Calculated properties

With LDA on r2SCAN+rVV10 geometries, we obtain for a free-standing (001) film of 6 cation layers cut from monoclinic (P21/c) Hf0.5Zr0.5O2 (Hf and Zr in alternate planes, 2×1 cell, bare, doped with 1 Mg for Hf and 1 O vacancy per 53 Å² cell, dopants in the second cation layer at the face with the lower vacuum level before doping) (remark: the same calculation in r2SCAN+rVV10 missed its lab check) a segregation energy relative to the film midplane, with E_seg < 0 meaning segregation is favourable of -0.640 eV per Mg.